DFT (r2SCAN) gives Pd3AuZn8 (C2/m) a mean Bader atomic volume of palladium of 17.2 Å3, a mean Bader atomic volume of gold of 19.9 Å3 and a mean Bader atomic volume of zinc of 12.4 Å3. DFT (r2SCAN) gives Mn7SnN2 (P4/mmm) (remark: metallic, and in good metals electrons carry most of the heat) a B/G of 1.56, a longitudinal elastic wave velocity (vl) of 5.33 km/s, a sound velocity vT (shear mode) of 3.13 km/s, a Debye velocity of 3.47 km/s, a TD of 438 K and an amorphous limit of the lattice thermal conductivity of 1.2 W/m·K. DFT (r2SCAN) predicts that AuVS2 (P63/mmc) has a separation of the two highest valence bands in the VBM spin channel of 0.00 eV. r2SCAN+U predicts that CuCm2O4 (I4/mmm) has a N(EF) with SOC of 0.27 per eV per atom.